First-principles data

fluorite-type CoSi2 (space group Fm-3m), Ti substituting for Si, 1 in 16 | SCAN+rVV10 (remark: doubtful: it includes the strain energy of another functional's geometry) | substitution energy E_sub: -0.21 eV
CaZnAs (space group C2/m) | PET-OMAD-S (machine-learned potential) | Hill-averaged shear modulus G_H: 25.58 GPa | aggregate Young's modulus Y (VRH): 65.95 GPa | Poisson's ratio from the Hill-averaged bulk and shear moduli: 0.289 | longitudinal acoustic velocity (polycrystalline average): 4.372 km/s | polycrystalline shear wave velocity: 2.381 km/s | θ_D from elastic constants: 281.6 K
chalcopyrite copper indium disulfide (space group I-42d), In-site W (W_In), 1/10 substitution | HSE06 | computed width of the largest electronic gap close to E_F: 0.584 eV | computed highest occupied to lowest unoccupied eigenvalue gap: 0.342 eV | M_tot per cell: 1 μ_B | highest spin moment of any atom: 0.596 μ_B; vs measured: undoped CuInS2 (chalcopyrite, I-42d): band gap = 1.5 eV
Be3Cd12AsSe14 (space group I-4) | r2SCAN | a-axis length: 9.385 angstrom | c-axis length: 17.70 angstrom
YCuP (110) surface (space group I41md), film 6.9 angstroms in thickness | LDA | computed E_gap: 0.00 eV
zirconium boride (space group P-3m1), Zr-site Sc (Sc_Zr), 1/18 substitution | PBEsol | substitution energy E_sub: 0.19 eV
C38-type manganese aluminum germanide, Mn-site Ti (Ti_Mn), 1/8 substitution | r2SCAN | electronic density of states near the Fermi level (within about 0.4 eV): 0.337 states/eV per atom | spin polarization P close to the Fermi level: 22.16 % | M_tot per cell: 16.71 μ_B | highest spin moment of any atom: 2.792 μ_B
In7GaAs4Sb4 (space group Pm), Se substituting for As (site 4 of 4), 1 in 8 | PET-OMat-S (machine-learned potential) | substitution energy E_sub: -0.52 eV
Ta8VMo (space group Cm) | r2SCAN | crystal density: 15.28 g/cc | mean nearest-neighbour distance: 2.771 angstrom | a-axis length: 13.43 angstrom | lattice constant b: 4.612 angstrom | c-axis length: 5.646 angstrom | lattice parameter β (conventional cell): 97.78 °
ScBr2I (space group C2/m) | HSE06+D3 | cell volume per atom: 34.8 A^3/atom
Fe2Pd3Pt3 (space group Fmmm) | GAM (remark: not the ground state) | net magnetic moment μ: 1.14 Bohr magnetons per atom
CsCo2P2 (100) surface (space group I4/mmm), film 5.5 angstroms in thickness | LDA (remark: doubtful) | electronic density of states near the Fermi level (within about 0.2 eV): 0.977 states/eV per atom
Ca4AsS2Cl (space group I4/mmm), Si substituting for As, 1 in 4 | PBEsol+SOC | M_tot per cell: 0.999 μ_B | highest spin moment of any atom: 0.201 μ_B | magnitude of the largest atomic orbital magnetic moment: 0.000 μ_B
Ba2SrV2O8 (space group R-3m) | PET-OMAD-S+D3(BJ) (machine-learned potential) | θ_D from elastic constants: 365.0 K
dizirconium carbide (11-20) surface (space group R-3m), film 6.6 angstroms in thickness | SevenNet-l3i5 (machine-learned potential) | surface formation energy: 1.78 J/m²
SrAu4Zn6 (space group P-6m2), neutral Zn-site vacancy (V_Zn) (11-fold site), 33-atom supercell, elemental reference states | r2SCAN | ΔE_f: 0.78 eV
ZrFe4Al8 (space group I4/mmm), neutral Al-site vacancy (V_Al) (14-fold site), supercell of 26 atoms | PBEsol | electronic density of states near the Fermi level (within about 0.4 eV): 0.633 states/eV per atom | spin polarization P close to the Fermi level: -21.07 % | M_tot per cell: 9.57 μ_B | highest spin moment of any atom: 1.365 μ_B
Na2MgAlF7 weberite, neutral F-site vacancy (V_F) (next to 1 Al), supercell of 44 atoms | SOGGA11 | M_tot per cell: 0.967 μ_B | highest spin moment of any atom: 0.078 μ_B
Mg3Y3Pd2Au (10-10) surface (space group P-62m), film 6.4 angstroms in thickness | r2SCAN+SOC | computed E_gap: 0.00 eV
Hf2NiSi2 (space group P4/mbm), neutral Si vacancy, 30-atom cell, from the pure elements | SevenNet-0 (machine-learned potential) | ΔE_f: 2.56 eV
CoNi7Ge4 (space group Pm), neutral Ni vacancy (site 3 of 7), 24-atom cell | LDA | electronic density of states near the Fermi level (within about 0.4 eV): 0.524 states/eV per atom
TiAuZn2 (space group Fm-3m), neutral antisite Au on the Zn sublattice (Au_Zn), supercell of 32 atoms | v2-sregTM | electronic density of states near the Fermi level (within about 0.4 eV): 0.739 states/eV per atom
Cu2TeBr6 (space group R-3), neutral Te-on-Cu antisite, 36-atom cell, from the pure elements | HSE06+D3(BJ) (remark: doubtful: it includes the strain energy of another functional's geometry) | ΔE_f: 2.62 eV
Hf2Zr3NbN6 (space group P4mm), N-site C (C_N) (next to 1 Hf and 5 Zr), doped with 16.7% carbon | PBEsol+DMFT | largest screened d-shell local moment in the paramagnetic phase: 0.147 μ_B | largest instantaneous d-shell magnetic moment: 1.615 μ_B